Simulation summary

PBEsol gives RhNiY (P-6m2, no. 187) (remark: doubtful: the average over energy may be far from the value at the Fermi level itself, and can even change the other way) a near-Fermi-level density of states (DOS, window half-width ≈ 0.2 eV) of 0.579 states/eV per atom.
HSE06 predicts that Ga4V2Zr (I4/mmm, no. 139) has a near-Fermi-level density of states (DOS, window half-width ≈ 0.2 eV) of 0.254 states/eV per atom.
PBEsol gives Ru3Rh2Al5 (P2/m) (on the lattice of Ru3Ni2Al5) a near-Fermi-level density of states (DOS, window half-width ≈ 0.2 eV) of 0.577 states/eV per atom.
PBEsol gives Ti4IrAg (P4/mmm) a near-Fermi-level density of states (DOS, window half-width ≈ 0.2 eV) of 0.533 states/eV per atom.
TM gives Y3AsTe2 (P-3m1, no. 164) ((0001) in-plane biaxial strain of -0.75%) a near-Fermi-level density of states (DOS, window half-width ≈ 0.2 eV) of 0.453 states/eV per atom, a strain energy per atom of 0.877 meV/atom and a mean in-plane stress (negative in compression) of -0.679 GPa.
LAK gives RuMn3 (Pm-3m, no. 221) (remark: doubtful: a missing or small moment may come from starting with too little spin, or none) a near-Fermi-level density of states (DOS, window half-width ≈ 0.2 eV) of 1.473 states/eV per atom.
BEEF-vdW predicts that CoLa2Ge (R3m, no. 160) (in the La2CoSi lattice) has a near-Fermi-level density of states (DOS, window half-width ≈ 0.2 eV) of 1.133 states/eV per atom and a mean magnitude of the group velocity on the Fermi surface of 2.145 10⁵ m/s.
HSE06 gives PtScMg (Cmcm, no. 63) ((001) in-plane biaxial strain of -1.5%) a near-Fermi-level density of states (DOS, window half-width ≈ 0.2 eV) of 0.480 states/eV per atom, a strain energy per atom of 4.483 meV/atom and a mean in-plane stress (negative in compression) of -2.859 GPa.
r2SCAN+rVV10 gives PdPt2Rh (P4/mmm, no. 123) a near-Fermi-level density of states (DOS, window half-width ≈ 0.2 eV) of 1.854 states/eV per atom and a mean magnitude of the group velocity on the Fermi surface of 2.889 10⁵ m/s.
SG4 gives Ti4TaRh3 (P4/mmm) a near-Fermi-level density of states (DOS, window half-width ≈ 0.2 eV) of 1.028 states/eV per atom.
WC gives NbMo7 (Im-3m) a near-Fermi-level density of states (DOS, window half-width ≈ 0.2 eV) of 0.618 states/eV per atom.
HSE06 predicts that RuPt2Au (P4/mmm) has a near-Fermi-level density of states (DOS, window half-width ≈ 0.2 eV) of 0.730 states/eV per atom and a mean magnitude of the group velocity on the Fermi surface of 4.802 10⁵ m/s.